First-principles data

Ni2Y in Fd-3m, (311)-oriented surface, spin-unpolarized by r2SCAN -> work function Φ 3.44 eV
Bi3SrBa2Li3 in P63/mcm by r²SCAN+rVV10 -> elastic shear modulus 25.1 GPa, Young's modulus of elasticity 59 GPa
HfMn2F12 in R-3 by r²SCAN+U (remark: the crystal is unstable) -> decomposition energy per F2 released 1.26 eV per molecule
CaBiPO4Cl2 in P-1 by r²SCAN+rVV10 (remark: the crystal is unstable) -> decomposition energy per O2 released 3.81 eV per molecule
W4RbO12 in Im-3m by HSE06 -> HSE06 bulk modulus 258 GPa, G_HSE06 151 GPa, HSE06 Young's modulus 378 GPa
AlDy2RbO5 in P21/c by r2SCAN -> formation energy per atom -3.33 eV per atom
Hf25Te52 in R-3 by rev-vdW-DF2 -> formation energy per atom -0.76 eV per atom
InCuBa2S4 in C222 by r2SCAN -> computed Eg (direct) 1.27 eV
MoFeRbO5 in P21 by HSE06 -> computed Eg 4.21 eV
Cu2Ba2Se3 in Pnma by r2SCAN -> average volume per atom 25.5 Å^3/atom
RuZnAg2O4 in P21/m by r2SCAN -> average volume per atom 12.7 Å^3/atom
CoNiMgCuSe4 in P21/m by r²SCAN+rVV10 -> ρ 5.70 g cm⁻³, formation energy ΔEcp relative to the most competing phases 78 meV atom⁻¹, atomization energy per atom 3.88 eV per atom, Fermi-level density of states 0.37 per eV per atom
NiLu2O5 in C2/m by r²SCAN+U -> computed Eg (direct) 0.45 eV
AlHfMg in Imma by r2SCAN -> total magnetic moment per atom 0.00 μ_B/atom
Pt6RhY4Ge6 in Im-3m by revTPSS -> computed Eg 0.00 eV
MgSiAs2 in P3m1 by r²SCAN+rVV10 -> average volume per atom 22.3 Å^3/atom
ordered Sn0.5Ge0.5 in C2/m, (001)-oriented surface by r2SCAN -> surface energy per unit area 0.88 J m⁻²
In2Ni in Fm-3m by r2SCAN -> elastic shear modulus 40 GPa, Young's modulus of elasticity 104 GPa
MoMgF8 in P-421m by r²SCAN+rVV10 -> ρ 3.59 g cm⁻³, formation energy ΔEcp relative to the most competing phases 40 meV atom⁻¹, atomization energy per atom 4.51 eV per atom
NiGe6 in I4/mmm by r2SCAN -> average volume per atom 18.4 Å^3/atom
Mo2WO7 in P21 by r²SCAN+rVV10 -> average volume per atom 11.4 Å^3/atom
Si3PCl in P21/m by AFQMC on cohesion (against r²SCAN+rVV10) -> ΔE_coh (AFQMC − DFT) -0.02 eV per atom
Cu2O3 in R-3c by r²SCAN+U, by a search for non-collinear orders -> net magnetic moment (non-collinear calculation) 0.00 μB per formula unit
Nb3S4 in C2/m, reaction: anode_Li by the RPA on a reaction (on r²SCAN's orbitals, with some energies from r²SCAN+rVV10) (remark: from its rivals) -> RPA-calculated mean Li half-cell voltage on discharge to 0.05 V 1.24 V
CuSc2O6Te in Pca21 by r²SCAN+rVV10 -> total magnetic moment per atom 0.00 μ_B/atom
Ag4Ti in I4/m, (301)-oriented surface by r2SCAN -> surface energy per unit area 1.36 J m⁻²
ZnLiP in F-43m, (111)-oriented surface by r2SCAN (remark: may be polar) -> surface energy per unit area 0.72 J m⁻²
AlAu3O4 in P-1 by r2SCAN -> formation energy per atom -1.04 eV per atom
VCs8As14O3F in P1 by r²SCAN+rVV10 -> total magnetic moment per atom 0.00 μ_B/atom
Fe2CuCsSe3S in Pc by r2SCAN -> total magnetic moment per atom 0.00 μ_B/atom
Mg3Cu2O5 in C2 by r²SCAN+U -> average volume per atom 9.5 Å^3/atom
CrF3 in Imma by r²SCAN+U -> largest local moment 2.39 Bohr magnetons, magnetic polarization J 0.00 T, energy gain of the FM state over the most stable alternative spin configuration -22 meV per magnetic atom [expt.: CrF3 (rhombohedral VF3 type, R-3c): ordered moment = 3 μB (for Cr, neutron diffraction)]